Computed values

ordered In₀.₇₅Al₀.₂₅As (Amm2), Ga incorporated on the In sublattice (Ga_In) (site 1 of 2), 1 in 12 / r2SCAN / substitution energy: -0.05 eV
MnGa₁₂ (Im3̄) / PBEsol (remark: without LO-TO splitting) / ω_max(Γ): 205 cm^-1